- diffusion of chlorine atoms along the Σ9 coincidence-site-lattice symmetric tilt boundary (221)[1-10] in fcc iridium: RPBE (remark: the same calculation in r2SCAN missed its lab check) migration barrier of the pair of substitutional Cl and a vacancy on Ir sites (along [1-10]) 2.01 eV, migration barrier of the pair of substitutional Cl and a vacancy on Ir sites (along [11-4]) 2.32 eV, migration barrier of the Cl interstitial or interstitialcy (along [1-10]) 0.45 eV, migration barrier of the Cl interstitial or interstitialcy (along [11-4]) 2.27 eV
- Cl diffusion along the coincidence interface of Ir(111) with N-terminated TiN(111), matched at 16:13 surface cells, rotated by 13.9°, TiN strained by 0.8% and 0.8%: r2SCAN (remark: this method missed its lab check; an idealized interface) migration barrier of the pair of substitutional Cl and a vacancy on Ir sites (along [-101]) 2.65 eV, migration barrier of the pair of substitutional Cl and a vacancy on Ir sites (along [1-21]) 2.72 eV, migration barrier of the Cl interstitial or interstitialcy (along [-101]) 1.62 eV, migration barrier of the Cl interstitial or interstitialcy (along [1-21]) 1.62 eV